Computed values

[HSE06 hybrid DFT] Sc2GeSe4 (Fd-3m), interstitial H: transition level above valence band (+1/-1) = 0.22 eV, transition level below conduction band (+1/-1) = 1.03 eV
[r²SCAN+rVV10] Ba5Sb3 (P6_3/mcm, #193): magnetic moment = 0.00 μB per atom
[r2SCAN meta-GGA] FeHfP (Pnma, #62): Neel temperature = 518 K, Curie Weiss temperature = 211 K, slowest magnon speed = 27 km/s
[r2SCAN meta-GGA] Ag2CdSiSeS3 (Cm): rms displacement at 298 K (S, a) = 0.135 Å, rms displacement at 298 K (S, b) = 0.123 Å, rms displacement at 298 K (S, c) = 0.125 Å
[r2SCAN meta-GGA] amorphous Ti0.9Sn0.1O2 on GaN (remark: a learned potential made the glass): insulator density = 3.567 g/cm³, insulator's optical permittivity = 4.517
[r²SCAN with spin–orbit coupling] PdRu5V4 (P4/mmm, #123): magnetic anisotropy constant = 0.0022 MJ/m³, magnetic anisotropy energy = 0.0010 meV per magnetic atom
[r²SCAN+U shifted to the HSE06 gap] NdCrO4 (I41/amd): refractive index at 589 nm (across c) = 2.06, refractive index at 589 nm (along c) = 2.18
[r²SCAN with HSE06 band edges] Al2CaO6Si (Cc, #9), Ti on the Al site, Wyck. 4a, frac. coords. 0.3 0.4 0.97, most defect-favoring growth limit (remark: further charges may be stable): formation energy with Fermi level at valence band top (charge 0) = 1.35 eV
[r2SCAN meta-GGA] Al2Cu2S3Te (C2, #5) (remark: signs depend on the cell's orientation): ions' part of the Pockels coefficient (r22) = 0.05 pm/V, ions' part of the Pockels coefficient (r63) = 0.60 pm/V, ions' part of the Pockels coefficient (r52) = 0.35 pm/V, ions' part of the Pockels coefficient (r43) = 0.66 pm/V, ions' part of the Pockels coefficient (r61) = -0.18 pm/V, ions' part of the Pockels coefficient (r41) = 0.25 pm/V
[r2SCAN meta-GGA] C3Fe2La2 (C2/m, #12) (remark: The state that began with all its spins parallel has lost its moments, and lies 112 meV per spin above this order in r2SCAN, which is far less than parallel spins do in the model. So its spins don't follow the model, and none of these values can be relied on): Neel temperature = 208 K
[r2SCAN meta-GGA] CaCu2Si2Sr (P-3m1, #164): daylight through a 10 nm film = 35 %
[r2SCAN meta-GGA] CaIr2Si2 (I4/mmm, #139): field gradient Vzz (Ir) = 4.47 ×10²¹ V/m², field gradient's asymmetry (Ir) = 0.00
[r2SCAN meta-GGA] AuGa4In (C2/m, #12), 197Au Mössbauer effect: quadrupole splitting (Au) = -1.46 mm/s, field gradient Vzz (Au) = -13.6 ×10²¹ V/m², field gradient's asymmetry (Au) = 0.26
[r2SCAN meta-GGA] YIr2Ga2 (I4/mmm), 193Ir Mössbauer spectrum: quadrupole splitting (Ir) = -2.29 mm/s, field gradient Vzz (Ir) = -14.8 ×10²¹ V/m², field gradient's asymmetry (Ir) = 0.00
[r2SCAN meta-GGA] Ga3IrNb2 (P6_3/mmc, #194), 193Ir Mössbauer effect: quadrupole splitting (Ir) = 0.39 mm/s, field gradient Vzz (Ir) = 2.51 ×10²¹ V/m², field gradient's asymmetry (Ir) = 0.00
[r²SCAN with spin–orbit coupling] BiLuO3 (C2/c, #15), holes (remark: The holes are so heavy that they may hop rather than move in bands, which the calculation assumes): highest power factor over relaxation time (300 K) = 12 ×10¹⁰ W/(m K² s), highest power factor over relaxation time (600 K) = 13 ×10¹⁰ W/(m K² s), highest power factor over relaxation time (900 K) = 12 ×10¹⁰ W/(m K² s)